DFT results

Q: What does r2SCAN on r2SCAN+rVV10 geometries give for a surface Ru atom (bonded to O and 9 Ru, and to Br of the adsorbate; 1.1 Å below the adsorbate-free surface's top heavy atom; one of 3 alike) beside adsorbed atomic Br on Ru(0001), with a quarter layer of O in hcp hollows (2×2) (coverage 0.99 per nm²)?
A: The Bader charge of Ru (ground state) is 0.30 e and the Bader charge of Ru (with the core hole, counting its charge) is -0.02 e.

Q: What does r2SCAN+rVV10 give for Ru/1T-SnS2 monolayer with one upper-face S monovacancy (one Ru atom, no substrate) (where it lands from below)?
A: The Bader charge of Ru is 0.41 e, the Hirshfeld moment of Ru is 0.00 μB, the net spin moment is 0 μB, the shortest Ru-S distance is 2.22 Å and the shortest Ru-Sn distance is 2.55 Å.

Task: estimate the r2SCAN on r2SCAN+rVV10 geometries result for a surface Ru atom (bonded to 6 Al and 4 Ru, and to 2 Cl of the adsorbate; 0.2 Å above the adsorbate-free surface's top heavy atom) beside reacted SOCl2 (split into OS (on Al and Ru) and 2 × Cl (on Al and Ru)) on bare (110) face of RuAl (coverage 1.00 per nm²) (remark: other products may be lower).
Answer: Bader charge of Ru (ground state) -1.19 e and Bader charge of Ru (with the core hole, counting its charge) -1.10 e

Q: What does r2SCAN on r2SCAN+rVV10 geometries give for a Ru atom (bonded to H and 9 C, and to Si of the surface) of intact adsorbed RuCp2 on bare (0001) β-Si3N4 (coverage 0.67 per nm²) (remark: the surface is metastable, as it has a lower form; partly dissociated, with a bond stretched by over 18%; less sure, as electrons probably drifted into a level that the hole pulls down)?
A: The Bader charge of Ru (with the core hole, counting its charge) is 0.19 e and the adsorbate's gain of Bader electrons with the core hole (which overstates the charge transfer) is 0.44.

Q: What does r2SCAN+rVV10 give for an Ru adatom on substrate-free graphene with a 5/7-ring tilt grain boundary of misorientation 21.8° (where it lands)?
A: The Bader charge of Ru is 0.59 e, the Hirshfeld moment of Ru is 1.99 μB, the net spin moment is 2 μB and the shortest Ru-C distance is 2.25 Å.

Task: estimate the r2SCAN result for an extra Ru atom in amorphous MgSiO3 (charge -1, mean over cells' lowest sites) (remark: a learned potential made the glass).
Answer: Bader charge of Ru -0.27 e and net spin moment 1 μB

Task: estimate the r2SCAN result for ruthenium diffusion by exchange with a vacancy in tantalum monocarbide in Fm-3m, #225 (on C's site, paired with a vacancy of C).
Answer: Bader charge of Ru (at the transition state) -1.11 e, magnetic moment of Ru (at the transition state) 0.0 μB, relaxation volume (at the transition state) 16.8 Å³, shortest Ru-C distance (at the transition state) 2.03 Å and shortest Ru-Ta distance (at the transition state) 2.39 Å

Q: What does r2SCAN give for a single interstitial Ru atom in a-Ti42C17N41 (relaxed from the largest voids, mean over sites) (remark: a learned potential made the glass)?
A: The Bader charge of Ru (at rest) is 0.18 e, the Bader volume of Ru (at rest) is 17.5 Å³, the magnetic moment of Ru (at rest) is 0.0 μB and the distance from Ru to its nearest atom (at rest) is 2.05 Å.

Task: estimate the r2SCAN result for ruthenium diffusion by exchange with a vacancy in diniobium nitride in P-31m, #162 (on Nb's site, paired with a vacancy of Nb) (remark: a structure wasn't relaxed in its final electronic state).
Answer: Bader charge of Ru (at the transition state) -0.33 e, magnetic moment of Ru (at the transition state) 0.0 μB, relaxation volume (at the transition state) -4.7 Å³, shortest Ru-N distance (at the transition state) 2.11 Å and shortest Ru-Nb distance (at the transition state) 2.52 Å

Task: estimate the r2SCAN result for a single interstitial Ru atom in a-La2Si2O7 (charge +2, mean over cells' lowest sites) (remark: a learned potential made the glass).
Answer: Bader charge of Ru 1.05 e and net spin moment 2 μB

Q: What does r2SCAN give for ruthenium substituting for boron in titanium diboride in P6/mmm, #191?
A: The Bader charge of Ru is -1.25 e, the magnetic moment of Ru is 0.0 μB, the relaxation volume is 16.9 Å³, the shortest Ru-B distance is 1.96 Å and the shortest Ru-Ti distance is 2.47 Å.

Task: estimate the r2SCAN result for substitutional Ru on the Ti site in amorphous Ti47N33O20 (mean over sites) (remark: a learned potential made the glass).
Answer: Bader charge of Ru 0.26 e, Bader volume of Ru 15.1 Å³, magnetic moment of Ru 0.0 μB and distance from Ru to its nearest atom 2.05 Å

Q: What does r2SCAN+rVV10 give for single Ru atom on free-standing ML 1H-MoS2 with one empty S column (where it lands)?
A: The Bader charge of Ru is 0.12 e, the Hirshfeld moment of Ru is 1.86 μB, the net spin moment is 2 μB and the shortest Ru-Mo distance is 2.58 Å.

Q: What does r2SCAN+rVV10 give for a single Ru atom on unsupported pristine trigonal-prismatic (1H) monolayer WSe2 at 2% equibiaxial tensile strain (where it lands)?
A: The Bader charge of Ru is 0.20 e, the Hirshfeld moment of Ru is 1.49 μB, the net spin moment is 2 μB, the shortest Ru-Se distance is 2.38 Å and the shortest Ru-W distance is 2.71 Å.

Task: estimate the r2SCAN result for a single interstitial Ru atom in a-Ta4N5 (relaxed from the largest voids, mean over sites) (remark: a learned potential made the glass).
Answer: Bader charge of Ru (at the easiest hop's saddle) 0.05 e, Bader volume of Ru (at the easiest hop's saddle) 17.1 Å³, magnetic moment of Ru (at the easiest hop's saddle) 0.0 μB and distance from Ru to its nearest atom (at the easiest hop's saddle) 2.08 Å

Task: estimate the r2SCAN on r2SCAN+rVV10 geometries result for a Ru atom (bonded to 4 O, and to 2 O of the surface) of intact adsorbed RuO4 on hydroxylated m-HfO2(-111) slab with 2.3 singly coordinated and 2.3 bridge-bonded OH groups per nm² of surface (coverage 0.76 per nm²) (remark: less sure, as electrons probably drifted into a level that the hole pulls down).
Answer: Bader charge of Ru (with the core hole, counting its charge) 1.71 e and adsorbate's gain of Bader electrons with the core hole (which overstates the charge transfer) 0.74